| Crystal | Functional | Zr-O bond length to the leaving ligand in the reactant [Å] | sum of Wiberg-Mayer bond orders to the leaving ligand | Relaxed stretching force constant of the bond being broken [N/m] | Σq_Bader over the atoms of the leaving ligand, reactant state [e] | non-ZPE-corrected dissociation energy to fragments in their unrelaxed geometries [kJ mol⁻¹] |
|---|---|---|---|---|---|---|
| gas-phase reaction Zr(NMe2)3(OtBu) → Zr(NMe2)3 + OtBu | PBE0-D3(BJ) | 1.941 | 0.93 | 342 | -0.67 | 511 |
| gas-phase reaction Zr(OiPr)4 → Zr(OiPr)3 + OiPr | PBE0-D3(BJ) | 1.928 | 0.95 | 363 | -0.66 | 503 |
| the gas-phase reaction Zr(NMe2)3(OH) → Zr(NMe2)3 + OH | PBE0-D3(BJ) | 1.956 | 0.91 | 260 | -0.71 | 546 |
| gas-phase reaction Zr(MeCp)(OH)3 → Zr(MeCp)(OH)2 + OH | PBE0-D3(BJ) | 1.948 | 0.96 | 293 | -0.67 | 526 |
| gas-phase reaction ZrF4(OH2) → ZrF4 + H2O | PBE0-D3(BJ) | 2.394 | 0.24 | 62 | 0.05 | 88 |